Simulation summary

Q: What does PBEsol + Landauer transport give for the Σ75 (7-51)[11-2] symmetric tilt grain boundary in bcc W (remark: the same calculation in r2SCAN missed its lab check)?
A: The areal resistance is 1.09 fΩ m², the average electron reflection coefficient is 49.9 % and the G/A (Landauer) is 0.4555 ×10¹⁵ S/m².

Task: estimate the PBEsol + Landauer transport result for the Ir/Ir via interface, fcc (111) on both sides, with 3.5 S atoms/nm² at the interface (bottom-up stacking order, aligned close-packed rows, the two electrodes twinned with respect to each other) (remark: the same calculation in r2SCAN missed its lab check on sharp joins of pure metals; an idealized interface).
Answer: areal resistance 0.481 fΩ m², average electron reflection coefficient 47.7 % and G/A (Landauer) 0.9917 ×10¹⁵ S/m²

Task: estimate the PBEsol + Landauer transport result for the (211) twin interface in MnP-type NiSi (remark: the same calculation in r2SCAN missed its lab check on pure metals' clean boundaries).
Answer: areal resistance 1.44 fΩ m², average electron reflection coefficient 47.7 % and G/A (Landauer) 0.3313 ×10¹⁵ S/m²

Q: What does LAK + Landauer transport give for the CsCl-type RuAl(110) / about 10 Å of melt-quenched Ta3SiN2 / CsCl-type RuAl(110) junction (most stable of 3 small samples, stacking sequence given bottom to top, close-packed rows aligned) (remark: the same calculation in r2SCAN missed its lab check on sharp joins of pure metals; a learned potential made the glass)?
A: The areal resistance is 4.33 fΩ m², the average electron reflection coefficient is 85.4 % and the G/A (Landauer) is 0.1973 ×10¹⁵ S/m².

Task: estimate the PBEsol + Landauer transport result for the Σ83 (992)[1-10] symmetric tilt grain boundary in bcc Mo (remark: the same calculation in r2SCAN missed its lab check).
Answer: areal resistance 0.737 fΩ m², average electron reflection coefficient 47.2 % and G/A (Landauer) 0.6407 ×10¹⁵ S/m²

Q: What does r²SCAN + Landauer transport give for the (33-61)[1-100] symmetric tilt grain boundary of hcp Ru (remark: this method missed its lab check)?
A: The areal resistance is 0.338 fΩ m², the average electron reflection coefficient is 33.6 % and the G/A (Landauer) is 0.9920 ×10¹⁵ S/m².

Task: estimate the LAK + Landauer transport result for the Σ33 (714)[11-2] symmetric tilt grain boundary in fcc Cu (remark: the same calculation in r2SCAN missed its lab check).
Answer: areal resistance 0.133 fΩ m², average electron reflection coefficient 13.3 % and G/A (Landauer) 1.001 ×10¹⁵ S/m²

Task: estimate the r²SCAN + Landauer transport result for the bcc Mo(110) / about 7 Å of melt-quenched MoO3 / bcc Mo(110) junction (the lowest in energy of 3 small samples, listed from the bottom up, close-packed rows parallel) (remark: this method missed its lab check on sharp joins of pure metals; a learned potential made the glass; the film has reacted with the leads).
Answer: areal resistance 8.19 fΩ m², average electron reflection coefficient 90.5 % and G/A (Landauer) 0.1104 ×10¹⁵ S/m²

Q: What does r²SCAN + Landauer transport give for the fcc Rh(111) / 3.6 B atoms per nm² / fcc Rh(111) junction (listed from the bottom up, close-packed rows parallel, the two leads aligned) (remark: this method missed its lab check on sharp joins of pure metals; an idealized interface; it has moments that may be an artifact)?
A: The areal resistance is 0.129 fΩ m², the average electron reflection coefficient is 21.9 % and the G/A (Landauer) is 1.697 ×10¹⁵ S/m².

Task: estimate the r²SCAN + Landauer transport result for the Σ27 (115)[1-10] symmetric tilt grain boundary in CsCl-type RuAl (remark: this method missed its lab check on pure metals' clean boundaries; may not be converged).
Answer: areal resistance 0.783 fΩ m², average electron reflection coefficient 50.4 % and G/A (Landauer) 0.6438 ×10¹⁵ S/m²

Q: What does LAK + Landauer transport give for the 88-degree asymmetric boundary where the (9 2 -1) face of one C11b MoSi2 grain meets the (-4 3 -19) face of another (remark: the same calculation in r2SCAN missed its lab check on pure metals' clean boundaries; a form of nearly equal energy has another resistance; sensitive to the cell, as the crystal has few channels)?
A: The areal resistance is 28.8 fΩ m², the 1 − T̄ for electrons incident from the (9 2 -1) grain (T̄ = mean transmission probability) is 74.1 %, the 1 − T̄ for electrons incident from the (-4 3 -19) grain (T̄ = mean transmission probability) is 78.0 % and the G/A (Landauer) is 0.02638 ×10¹⁵ S/m².

Task: estimate the r²SCAN + Landauer transport result for the fcc Rh(111) / 4 atomic planes of rock-salt HfN(001) / fcc Rh(111) junction (listed from the bottom up, matched at 5:3:5 surface cells, strained by up to 1.9%, each crystal's close-packed rows turned from the last one's by 14° then 14°, the two leads twinned) (remark: this method missed its lab check on sharp joins of pure metals; an idealized interface; it has moments that may be an artifact).
Answer: areal resistance 22.6 fΩ m², average electron reflection coefficient 98.0 % and G/A (Landauer) 0.04344 ×10¹⁵ S/m²

Q: What does LAK + Landauer transport give for the Σ3 (112)[1-10] symmetric tilt grain boundary in CsCl-type NiAl (remark: the same calculation in r2SCAN missed its lab check on pure metals' clean boundaries)?
A: The areal resistance is 0.305 fΩ m², the average electron reflection coefficient is 24.2 % and the G/A (Landauer) is 0.7926 ×10¹⁵ S/m².

Task: estimate the PBEsol + Landauer transport result for the (31-41) boundary between twin-related grains of close-packed hexagonal Re (remark: the same calculation in r2SCAN missed its lab check).
Answer: areal resistance 1.70 fΩ m², average electron reflection coefficient 66.3 % and G/A (Landauer) 0.3897 ×10¹⁵ S/m²

Q: What does PBEsol + spin-orbit coupling + Landauer transport give for the bcc Mo(110) / 7.1 N atoms per nm² / bcc W(110) junction (stacking listed from the bottom, up to 0.3% strain, close-packed rows aligned) (remark: the same calculation in r2SCAN missed its lab check on sharp joins of pure metals; an idealized interface)?
A: The areal resistance is 1.11 fΩ m², the R̄ (incident from bottom Mo) is 61.1 %, the mean electron reflection probability for incidence from the upper W is 39.5 % and the G/A (Landauer) is 0.4552 ×10¹⁵ S/m².

Task: estimate the LAK + Landauer transport result for the Cu(111)/PdAl(001) (fcc/B20) heterointerface (bottom layer named first, 17:4 surface-cell coincidence, residual strain ≤ 1.7%, close-packed rows at 5° to those of the preceding crystal) (remark: the same calculation in r2SCAN missed its lab check on sharp joins of pure metals; an idealized interface).
Answer: areal resistance 2.40 fΩ m², R̄ (incident from bottom Cu) 78.0 %, average reflection probability of electrons arriving from the overlying PdAl 39.8 % and G/A (Landauer) 0.2452 ×10¹⁵ S/m²

Q: What does r²SCAN + Landauer transport give for the Σ99 (771)[1-10] symmetric tilt grain boundary in fcc Ag (remark: this method missed its lab check; a lower structure may exist; may depend on the cell's size; the boundary changed form in its last relaxation)?
A: The areal resistance is 0.163 fΩ m², the average electron reflection coefficient is 12.8 % and the G/A (Landauer) is 0.7891 ×10¹⁵ S/m².

Q: What does r²SCAN + Landauer transport give for the interface joining the (111) face of fcc copper to the (110) face of CsCl-type OsSi (stack given from the bottom up, 18/8 in-plane cell matching, maximum strain 1.5%, parallel close-packed rows) (remark: this method missed its lab check on sharp joins of pure metals; an idealized interface)?
A: The areal resistance is 4.76 fΩ m², the R̄ (incident from bottom Cu) is 85.8 %, the average reflection probability of electrons arriving from the overlying OsSi is 65.0 % and the G/A (Landauer) is 0.1585 ×10¹⁵ S/m².

Task: estimate the r²SCAN + Landauer transport result for Al substituting for Sc at the asymmetric 35.4° grain boundary (1 -4 1)/(-11 -4 5) (Σ27) in L12 Al3Sc (lowest arrangement found, 0.94 antisite atoms per nm²) (remark: this method missed its lab check on pure metals' clean boundaries).
Answer: areal resistance 1.64 fΩ m², 1 − T̄ for electrons incident from the (1 -4 1) grain (T̄ = mean transmission probability) 48.9 %, 1 − T̄ for electrons incident from the (-11 -4 5) grain (T̄ = mean transmission probability) 47.7 % and G/A (Landauer) 0.2950 ×10¹⁵ S/m²

Q: What does LAK + Landauer transport give for the Σ19 (116)[1-10] symmetric tilt grain boundary in bcc Nb (remark: the same calculation in r2SCAN missed its lab check)?
A: The areal resistance is 0.683 fΩ m², the average electron reflection coefficient is 56.5 % and the G/A (Landauer) is 0.8275 ×10¹⁵ S/m².

Task: estimate the PBEsol + spin-orbit coupling + Landauer transport result for the Σ3 [1-10] (22-1)/(001) asymmetric tilt boundary in fcc gold (remark: the same calculation in r2SCAN missed its lab check).
Answer: areal resistance 0.224 fΩ m², 1 − T̄ for electrons incident from the (22-1) grain (T̄ = mean transmission probability) 16.4 %, 1 − T̄ for electrons incident from the (001) grain (T̄ = mean transmission probability) 16.1 % and G/A (Landauer) 0.7254 ×10¹⁵ S/m²

Task: estimate the r²SCAN + Landauer transport result for the bcc Mo(110) / Al3-terminated C15 Al2La(111) junction (stack given from the bottom up, 12/3 in-plane cell matching, maximum strain 2.7%, parallel close-packed rows) (remark: this method missed its lab check on sharp joins of pure metals; an idealized interface).
Answer: areal resistance 2.76 fΩ m², R̄ (incident from bottom Mo) 79.4 %, average reflection probability of electrons arriving from the overlying Al2La 49.2 % and G/A (Landauer) 0.2330 ×10¹⁵ S/m²

Task: estimate the LAK + Landauer transport result for the fcc Cu(111) / one sheet of 2H-TaS2 / fcc Cu(111) junction (listed from the bottom up, matched at 12:7:12 surface cells, strained by up to 0.4%, each crystal's close-packed rows turned from the last one's by 11° then 11°, the two leads aligned, taking the sheet's zigzag rows) (remark: the same calculation in r2SCAN missed its lab check on sharp joins of pure metals; an idealized interface).
Answer: areal resistance 9.06 fΩ m², average electron reflection coefficient 91.1 % and G/A (Landauer) 0.1005 ×10¹⁵ S/m²

Task: estimate the r²SCAN + Landauer transport result for the asymmetric Σ9 [1-10] (11 11 -1)//(-1-11) tilt boundary in face-centered cubic aluminum (remark: this method missed its lab check).
Answer: areal resistance 0.432 fΩ m², 1 − T̄ for electrons incident from the (11 11 -1) grain (T̄ = mean transmission probability) 36.8 %, 1 − T̄ for electrons incident from the (-1-11) grain (T̄ = mean transmission probability) 38.0 % and G/A (Landauer) 0.8660 ×10¹⁵ S/m²